Within r2SCAN + Landauer transport, the Co-doped Σ13 (431)[-111] symmetric tilt GB in fcc Cu (substitutional at Cu site, 3.07 solute atoms/nm²) (remark: this method missed its lab check on pure metals' clean boundaries; the functionals differ widely on the added resistance; what a magnetic solute adds depends strongly on the functional; may not be converged) is found to have an AR_↑ of 0.303 fΩ m² and a spin-down channel area-specific resistance of 0.521 fΩ m².